{"formula": "freestanding (101)-oriented HfO2 thin film 8 cation layers thick, cut from the ferroelectric orthorhombic Pca2_1 phase", "case": "polar axis: c, surface substitution: one O by 2 F, substitutions per face: 1, cell area: 36 Å²", "xc": "r2SCAN+rVV10", "remark": "not checked against measurements; it may have no barrier to the lower form; only metastable", "effective co-ordination number of cation layer 7, counting inwards from the face with positive bound polarisation charge": 6.2, "effective co-ordination number of cation layer 8, counting inwards from the face with positive bound polarisation charge": 5.4}
{"formula": "freestanding (101)-oriented Hf0.5Zr0.5O2 thin film 8 cation layers thick, cut from the ferroelectric orthorhombic Pca2_1 phase", "case": "polar direction c, Hf/Zr/Hf/Zr plane sequence, each surface loses 3 O per 37 Å² cell and gains 2 F per O lost", "xc": "r2SCAN+rVV10", "remark": "not checked against measurements", "effective co-ordination number of cation layer 7, counting inwards from the face with positive bound polarisation charge": 6.3, "effective co-ordination number of cation layer 8, counting inwards from the face with positive bound polarisation charge": 6.2}
{"formula": "a free-standing (111) film of 10 cation layers cut from polar orthorhombic (Pca21) ZrO2", "case": "polar axis c, bare", "xc": "r2SCAN+rVV10", "remark": "not checked against measurements", "effective co-ordination number of cation layer 7, counting inwards from the face with positive bound polarisation charge": 6.5, "effective co-ordination number of cation layer 8, counting inwards from the face with positive bound polarisation charge": 6.5, "effective co-ordination number of cation layer 9, counting inwards from the face with positive bound polarisation charge": 6.6, "effective co-ordination number of cation layer 10, counting inwards from the face with positive bound polarisation charge": 5.6}